Task: estimate the r2SCAN result for a Ga atom (bonded to 4 O; 3.20 Å from the defect) at interstitial H (charge -1; as H on metal; nearest metals Ga at 1.6 Å, Zn at 3.0 Å, In at 3.0 Å, Zn at 3.1 Å and Ga at 3.2 Å) in a-InGaZnO4 (cooling rate 270 K/ps) (remark: such values missed their lab check; a learned potential made the glass; usually not the lowest form at this charge; includes a lasting rearrangement of the glass).
Answer: quadrupole coupling C_Q of ⁷¹Ga -19.8 MHz and field-gradient asymmetry η 0.56